{"formula": "BeAg2SiS4", "sg": "I-4", "xc": "PET-OMat-S (machine-learned potential)", "bulk modulus [GPa]": 68}